{"formula": "La4Ga2Sn5", "sg": "P2/m", "xc": "r2SCAN", "imaginary part of the interband dielectric function at 3 eV": 15, "imaginary part of the interband dielectric function at 5 eV": 8.0}
{"formula": "Ca2Ni4SbAs3", "sg": "P-4m2", "xc": "r2SCAN", "imaginary part of the interband dielectric function at 0.5 eV": 67, "imaginary part of the interband dielectric function at 0.75 eV": 42, "imaginary part of the interband dielectric function at 1 eV": 29, "imaginary part of the interband dielectric function at 1.25 eV": 19, "imaginary part of the interband dielectric function at 1.5 eV": 12, "imaginary part of the interband dielectric function at 2 eV": 8.2}
{"formula": "Mg2Pd5Ag", "sg": "Pbam, no. 55", "xc": "r2SCAN", "imaginary part of the interband dielectric function at 0.5 eV": 63, "imaginary part of the interband dielectric function at 0.75 eV": 32, "imaginary part of the interband dielectric function at 1 eV": 20, "imaginary part of the interband dielectric function at 1.25 eV": 14, "imaginary part of the interband dielectric function at 1.5 eV": 15, "imaginary part of the interband dielectric function at 2 eV": 17}
{"formula": "ZrIrPdAl", "sg": "F-43m, no. 216", "xc": "r2SCAN", "imaginary part of the interband dielectric function at 0.5 eV": 52, "imaginary part of the interband dielectric function at 0.75 eV": 54, "imaginary part of the interband dielectric function at 1 eV": 34, "imaginary part of the interband dielectric function at 1.25 eV": 13, "imaginary part of the interband dielectric function at 1.5 eV": 13, "imaginary part of the interband dielectric function at 2 eV": 10}
{"formula": "WNi3Rh", "sg": "P21/m", "xc": "r2SCAN", "imaginary part of the interband dielectric function at 0.5 eV": 107, "imaginary part of the interband dielectric function at 0.75 eV": 68, "imaginary part of the interband dielectric function at 1 eV": 48, "imaginary part of the interband dielectric function at 1.25 eV": 45, "imaginary part of the interband dielectric function at 1.5 eV": 41, "imaginary part of the interband dielectric function at 2 eV": 36}
{"formula": "LiCo2Ge", "sg": "Fm-3m, no. 225", "xc": "r2SCAN", "imaginary part of the interband dielectric function at 0.5 eV": 51, "imaginary part of the interband dielectric function at 0.75 eV": 30, "imaginary part of the interband dielectric function at 1 eV": 26, "imaginary part of the interband dielectric function at 1.25 eV": 26, "imaginary part of the interband dielectric function at 1.5 eV": 24, "imaginary part of the interband dielectric function at 2 eV": 19}
{"formula": "Ta3WMn4", "sg": "Pmmm", "xc": "r2SCAN", "imaginary part of the interband dielectric function at 3 eV": 29, "imaginary part of the interband dielectric function at 5 eV": 17}
{"formula": "Np2AsN2", "sg": "P-3m1, no. 164", "xc": "r2SCAN", "imaginary part of the interband dielectric function at 0.5 eV": 21, "imaginary part of the interband dielectric function at 0.75 eV": 17, "imaginary part of the interband dielectric function at 1 eV": 13, "imaginary part of the interband dielectric function at 1.25 eV": 9.5, "imaginary part of the interband dielectric function at 1.5 eV": 9.0, "imaginary part of the interband dielectric function at 2 eV": 16}
{"formula": "La4RhAl12", "sg": "Im-3m, no. 229", "xc": "r2SCAN", "imaginary part of the interband dielectric function at 3 eV": 18, "imaginary part of the interband dielectric function at 5 eV": 8.0}
{"formula": "Ta6W", "sg": "R-3", "xc": "r2SCAN", "imaginary part of the interband dielectric function at 0.5 eV": 79, "imaginary part of the interband dielectric function at 0.75 eV": 22, "imaginary part of the interband dielectric function at 1 eV": 11, "imaginary part of the interband dielectric function at 1.25 eV": 8.3, "imaginary part of the interband dielectric function at 1.5 eV": 7.7, "imaginary part of the interband dielectric function at 2 eV": 10}
{"formula": "Ca4Mg3", "sg": "P6/mmm, no. 191", "xc": "r2SCAN", "imaginary part of the interband dielectric function at 3 eV": 2.0, "imaginary part of the interband dielectric function at 5 eV": 3.1}
{"formula": "La2Cu4ZnSn", "sg": "P-3m1, no. 164", "xc": "r2SCAN", "imaginary part of the interband dielectric function at 0.5 eV": 73, "imaginary part of the interband dielectric function at 0.75 eV": 47, "imaginary part of the interband dielectric function at 1 eV": 23, "imaginary part of the interband dielectric function at 1.25 eV": 17, "imaginary part of the interband dielectric function at 1.5 eV": 20, "imaginary part of the interband dielectric function at 2 eV": 16}
{"formula": "TbNiGe", "sg": "Pnma", "xc": "r2SCAN", "imaginary part of the interband dielectric function at 3 eV": 12, "imaginary part of the interband dielectric function at 5 eV": 9.2}
{"formula": "Au3Sn2Ge", "sg": "Cmc2_1, no. 36", "xc": "r2SCAN", "imaginary part of the interband dielectric function at 3 eV": 10, "imaginary part of the interband dielectric function at 5 eV": 4.8}
{"formula": "ScPSe", "sg": "Pnma, no. 62", "xc": "r2SCAN", "imaginary part of the interband dielectric function at 0.5 eV": 4.1, "imaginary part of the interband dielectric function at 0.75 eV": 5.4, "imaginary part of the interband dielectric function at 1 eV": 5.2, "imaginary part of the interband dielectric function at 1.25 eV": 9.5, "imaginary part of the interband dielectric function at 1.5 eV": 9.4, "imaginary part of the interband dielectric function at 2 eV": 11}
{"formula": "La2MgPd3P4", "sg": "P-4m2, no. 115", "xc": "r2SCAN", "imaginary part of the interband dielectric function at 0.5 eV": 42, "imaginary part of the interband dielectric function at 0.75 eV": 26, "imaginary part of the interband dielectric function at 1 eV": 23, "imaginary part of the interband dielectric function at 1.25 eV": 14, "imaginary part of the interband dielectric function at 1.5 eV": 12, "imaginary part of the interband dielectric function at 2 eV": 13}